First-principles data

PBE+D4 predicts that BaInO2I (space group #63) (remark: doubtful) has a directionally averaged hole effective mass (harmonic mean) of 1.267 mₑ. HSE06@PBE gives KO4I (space group #88) a calculated Eg of 4.45 eV. r2SCAN+SOC predicts that layered perovskite LiLaTiO4 (-2.25% biaxial strain in the (001) plane, other dimensions held) has a calculated minimum direct band gap of 2.979 eV. LDA (VWN) gives TaNbN2 (space group #187) an electronic density of states near the Fermi level (within about 0.4 eV) of 0.100 states/eV per atom. DFT-PBEsol gives a two-dimensional crystal of PdTaNbS6 (+4% biaxial strain in its plane) an electronic density of states near the Fermi level (within about 0.2 eV) of 0.126 states/eV per atom, a strain energy of 32.84 meV per atom and a mean in-plane 2D stress (positive = tensile) of 3.973 N/m. DFT-PBEsol predicts that Sn2SiGeO8 (space group #59) has an electron effective mass of 0.23 mₑ. rev-vdW-DF2 gives Mo3WTe8 (space group Imm2) an atomic volume of 25.4 Å³ per atom. DFT-PBEsol gives W3GeSi5 (space group #8) an atomic volume of 13.7 Å³ per atom. DFT (r2SCAN) predicts that ScInO3 (space group #148) (remark: doubtful: it includes the strain energy of another functional's geometry) has an E_f of -2.76 eV per atom. DFT-PBEsol gives CeRhIn5 (space group P4/mmm) (-1.2% biaxial strain in the (001) plane) a calculated Eg of 0.00 eV. Experiment gives unstrained CeRhIn5 (P4/mmm) a band gap of 0 eV (a metal, no gap). DFT-PBE gives ZnWO4 (space group P2/c) (+2% biaxial strain in the (100) plane) a calculated minimum direct band gap of 2.797 eV. DFT-PBE predicts that TiGeSi (space group #22) (-3% uniaxial strain along [001]) has a distance from silicon to the furthest atom in its first coordination sphere of 2.873 Å and an average strain perpendicular to the loading direction of 0.647 %.